Computed values

DFT (PBEsol) predicts that a Sr substitutional on Ca (20-fold site) in Ca3PtNi8 [R-3m, rhombohedral] (1/9 substitution) (remark: doubtful: it relaxed to a cell whose proportions differ from the given one's by over 8%) has a DOS within ~0.4 eV of EF of 1.088 states/eV per atom, a spin polarization around the Fermi energy of -25.85 %, a total spin magnetic moment of the cell of 7.118 Bohr magnetons and a largest atomic spin magnetic moment of 0.380 Bohr magnetons.

r2SCAN meta-GGA gives a (100)-oriented Ba3In2Ge2 surface [Immm, orthorhombic] (6.7 Å slab) a DOS within ~0.2 eV of EF of 0.663 states/eV per atom.

r2SCAN+D3(BJ) gives TiV2C2 [R-3m, rhombohedral] a formation energy per atom of -0.79 eV/atom.

r2SCAN meta-GGA gives La2MoO5 [I4/m, tetragonal] an a of 8.933 Å and a c-axis length of 6.095 Å.

r2SCAN+SOC predicts that a (001)-oriented Ti2Te3 surface [C2/m, monoclinic] (17.3 Å slab) has an electron affinity of 4.39 eV.

AM05 gives a Ca substitutional on La in LaZnSbS [R-3m, rhombohedral] (1/8 substitution) (remark: doubtful: it includes the strain energy of another functional's geometry) a substitution energy of 1.27 eV.

HSE06 hybrid DFT gives a (100)-oriented FeF2 surface [C2/m, monoclinic] (7.7 Å slab) (remark: not the ground state; doubtful) an electron affinity of 4.26 eV.

r2SCAN+D3(BJ)-ATM predicts that an In substitutional on Pd in Ba4PdAg3 [Pmm2, orthorhombic] (1/4 substitution) has a substitution energy of 0.24 eV.

DFT (PBEsol) predicts that Ti2Ag3 [P4/nmm] has a C13 of 106.8 GPa, a C33 of 192.1 GPa, a C44 of 80.62 GPa, a largest atomic spin magnetic moment of 0.419 Bohr magnetons and a Poisson's ratio from the Hill-averaged bulk and shear moduli of 0.352.

WC predicts that SrLaAg10 [Pmmm, orthorhombic] has a DOS within ~0.4 eV of EF of 0.494 states/eV per atom.

AM05 predicts that a Pt substitutional on Au in L12-ordered Au3Cu (1/24 substitution) has a DOS within ~0.4 eV of EF of 0.287 states/eV per atom.

r2SCAN meta-GGA predicts that a Sc substitutional on Zr in ZrNiAl [P-62m, hexagonal] (1/9 substitution) has an a of 6.872 Å, a c-axis length of 3.479 Å, an avg. dopant–NN distance (11 neighbors) of 2.879 Å and a relative change in volume per atom of -0.107 %.